Calculated properties

beta-silicon nitride, carbon–carbon defect pair (C_Si–C_Si), charge -1, spin 1/2, about C1 symmetry, nucleus: Si with 4 N at 1.72 to 1.76 Å, 2.77 Å from the atom with the most spin | DFT-HSE06 (remark: this charge is never the stable one; the isotropic part lacks core polarization) | eigenvalue of A(²⁹Si) closest to zero: -50.3 MHz | intermediate-magnitude principal value of the ²⁹Si hyperfine tensor: -50.7 MHz | largest-magnitude principal value of the ²⁹Si hyperfine tensor: -60.4 MHz
silicon (Si), rhenium at an interstitial site (Re_i), charge 0, spin 1/2, about D2 symmetry, nucleus: Si with 4 Si at 2.35 to 2.36 Å, 5.95 Å from the atom with the most spin, mean of 4 alike | DFT-HSE06 (remark: sensitive to the k-mesh; the isotropic part lacks core polarization) | eigenvalue of A(²⁹Si) closest to zero: -13.2 MHz | intermediate-magnitude principal value of the ²⁹Si hyperfine tensor: -13.7 MHz | largest-magnitude principal value of the ²⁹Si hyperfine tensor: -15.8 MHz
4H-silicon carbide, manganese-for-silicon substitution (Mn_Si), 4H polytype, charge 0, spin 3/2, on the hexagonal site of Si, about C3v symmetry, nucleus: Si with 4 C at 1.85 to 1.89 Å, 3.09 Å from the atom with the most spin, mean of 3 alike | DFT-HSE06 (remark: may be spin-contaminated; the isotropic part lacks core polarization) | eigenvalue of A(²⁹Si) closest to zero: -2.35 MHz | intermediate-magnitude principal value of the ²⁹Si hyperfine tensor: -2.73 MHz | largest-magnitude principal value of the ²⁹Si hyperfine tensor: -4.12 MHz
α-quartz silica [No. 154], phosphorus-for-oxygen substitution (P_O), charge +1, spin 1, about C1 symmetry, nucleus: Si with 3 O at 1.58 to 1.60 Å and 1 P at 2.21 Å, 2.21 Å from the atom with the most spin | DFT-HSE06 (remark: the ground state is unsure; the isotropic part lacks core polarization) | eigenvalue of A(²⁹Si) closest to zero: -3.14 MHz | intermediate-magnitude principal value of the ²⁹Si hyperfine tensor: -3.48 MHz | largest-magnitude principal value of the ²⁹Si hyperfine tensor: -9.26 MHz
zinc-blende SiGe [F-43m], B on Ge's site next to a vacancy of Si, an ordered alloy, charge -1, spin 1, about C3v symmetry, nucleus: Si with 4 Ge at 2.40 to 2.42 Å, 2.42 Å from the atom with the most spin, mean of 6 alike | DFT-HSE06 (remark: the ground state is unsure; the isotropic part lacks core polarization) | eigenvalue of A(²⁹Si) closest to zero: -11.6 MHz | intermediate-magnitude principal value of the ²⁹Si hyperfine tensor: -12.6 MHz | largest-magnitude principal value of the ²⁹Si hyperfine tensor: -21.5 MHz